Calculated properties

According to HSE06 on r²SCAN geometries, In2O3 (Ia-3) with Ge on 6.25% of the In sites (1.9×10²¹ cm⁻³) (periodic array of neutral dopants, site beside 6 O, at the undoped r2SCAN lattice, site symmetry -3, no spin-orbit coupling) (remark: not checked against measurements; another form is close in energy, and other methods may prefer it) has a doping-induced shift of the lowest sublevel of the split valence band edge of -0.084 eV, a spectral weight of the lowest sublevel of the split valence band edge of 15 %, an Ev(doped) − Ev(undoped) for the second-lowest sublevel of the split edge of -0.017 eV and a Bloch spectral weight of the second level of the split VBM in order of increasing energy of 71 %. According to LAK on r²SCAN geometries, P63mc ZnO containing 2.6×10²¹ cm⁻³ of Sn_Zn substitutional defects (6.25% of Zn sites) (regularly spaced neutral dopants, constrained to the pristine r2SCAN cell, no SO coupling) (remark: not checked against measurements) has a doping-induced shift of the lowest sublevel of the split valence band edge of -0.504 eV, a spectral weight of the lowest sublevel of the split valence band edge of 8 %, an Ev(doped) − Ev(undoped) for the second-lowest sublevel of the split edge of 0.073 eV and a Bloch spectral weight of the second level of the split VBM in order of increasing energy of 74 %. According to HSE06 on r²SCAN geometries, the 3C polytype of SiC (F-43m) with aluminum substituting for 6.25% of the carbon at a dopant density of 3.0×10²¹ cm⁻³ (regularly spaced neutral dopants, constrained to the pristine r2SCAN cell, no SO coupling) (remark: not checked against measurements; the valence band edge is ill-defined) has a dopant-induced shift ΔE of the lowest-lying sublevel of the majority-spin valence-band edge of -0.584 eV, a majority-spin spectral weight of the lowest VBM sublevel of 61 %, a shift of the second-lowest majority-spin VBM-derived level upon doping of 1.423 eV and a majority-spin spectral weight of the second-lowest VBM sublevel of 32 %.